Calculated properties

| Crystal | Space group | System | Theory | Band gap increase from HSE06 to G0W0 [eV] |
|---|---|---|---|---|
| alpha-B2O3 | - | - | derived from G0W0 from HSE06 | 2.32 |
| tetragonal Ca4As2S | I-42d, no. 122 | - | derived from G0W0 from HSE06 | 0.60 |
| cubic BeCd3Te4 | P-43m, no. 215 | - | derived from G0W0 from HSE06 | 0.43 |
| Tl2Sr2O5 | Ima2 | start: HSE06 | derived from G0W0 from HSE06 | 0.54 |
| monoclinic Al2Zn2S5 | P21, no. 4 | - | derived from G0W0 from HSE06 | 0.75 |